Computed values

Q: What does transition-state theory on RPBE//r²SCAN+rVV10 give for the reaction La-O-H* + GaMe3 → La-O-GaMe2* + CH4 (next cycle's ligand exchange; following O-H* + LaCp3 → O-La(C5H5)2* + CpH and then O-La(C5H5)2* + H2O → O-La(C5H5)(OH)* + CpH and then O-La(C5H5)(OH)* + H2O → O-La(OH)2* + CpH; the grafted La is bonded to two O and two OH of the surface) on α-cristobalite SiO2(101) with 4.9 single silanols per nm² (1.63 nm² cell) (remark: r2SCAN+rVV10 missed its lab check on barriers; the starting surface has a lower form)?
A: The log10(r/s⁻¹) per free site from the gas at 1 Torr and 200 °C is -8.3, the log10(r/s⁻¹) per free site from the gas at 1 Torr and 300 °C is -6.8, the log10(r/s⁻¹) per free site from the gas at 1 Torr and 400 °C is -5.7, the common logarithm of the rate coefficient in s⁻¹ for reaction from the adsorbed state at T = 100 °C is -0.2, the common logarithm of the rate coefficient in s⁻¹ for reaction from the adsorbed state at T = 200 °C is 2.5 and the common logarithm of the rate coefficient in s⁻¹ for reaction from the adsorbed state at T = 300 °C is 4.3.

Task: estimate the transition-state theory on HSE06-D3(BJ)//r²SCAN+rVV10 with a ωB97M-V cluster correction result for the etch step (*N)GeF3 + HF(g) → *NH + GeF4(g) (HF breaking the last Ge-N back bond; once the site has reacted with 2 HF; Ge in place of the reacting Si atom; the site also has a dative bond to *NH; the site also has a dative bond to *NH2) on (0001)-oriented β-Si3N4 covered by NH2 and NH species at respective areal densities of 6.0 and 6.0 per nm² (1.50 nm² cell) (remark: r2SCAN+rVV10 missed its lab check on barriers; a higher saddle may lie on the way; other bonds change too; the reference surface relaxed to a lower form).
Answer: log10(r/s⁻¹) for barrier crossing per vacant site from the gas at 1 Torr and 25 °C -13.2, log10(r/s⁻¹) for barrier crossing per vacant site from the gas at 1 Torr and 250 °C -6.0, log10(r/s⁻¹) for barrier crossing per vacant site from the gas at 1 Torr and 600 °C -2.0, common logarithm of the rate coefficient in s⁻¹ for crossing the barrier from the adsorbed state at 25 °C -12.7, common logarithm of the rate coefficient in s⁻¹ for crossing the barrier from the adsorbed state at 250 °C -1.3 and common logarithm of the rate coefficient in s⁻¹ for crossing the barrier from the adsorbed state at 600 °C 4.9